{"formula": "Tl₆SeO₁₂", "sg": "No. 148", "xc": "DFT (r2SCAN)", "cell volume per atom [Å³ per atom]": 13.3}
{"formula": "CsNiNp₂S₄", "sg": "No. 63", "xc": "DFT (r2SCAN)", "cell volume per atom [Å³ per atom]": 24.9}